Simulation summary

Formula; Symmetry; Method; Result
BiSF; Pnma; r2SCAN + SOC; undoped carriers of each sign (900 K) 8.5e+15 per cm³
Cu3NbSeS3; R3m; r2SCAN meta-GGA; "vibrational free energy (50 K) 36 meV/atom; vibrational free energy (100 K) 33 meV/atom; vibrational free energy (200 K) 15 meV/atom; vibrational free energy (298 K) -13 meV/atom; vibrational free energy (600 K) -140 meV/atom; vibrational free energy (1000 K) -368 meV/atom"